DFT results

## clean W(110), surface W atom (bonded to 10 W, and to B and 2 Cl of the adsorbate; 0.2 Å above the adsorbate-free surface's top heavy atom) beside reacted BCl3 (split into BCl (on W) and 2 × Cl (on W)), surface concentration Γ = 0.88 nm⁻²
PBEsol ΔSCF on r2SCAN+rVV10 geometries results
remark: its lab check passed, but had no case like this; other products may be lower
W 4f7/2 XPS peak position on a Fermi-referenced binding-energy scale calibrated with one measured line: 31.51 eV
ΔEB(W 4f7/2) relative to the substrate line: 0.12 eV